First-principles data

| formula | symmetry | method | mean atomic volume [A^3/atom] |
|---|---|---|---|
| SiSSe | Pmm2 | HSE06+D3 | 23.7 |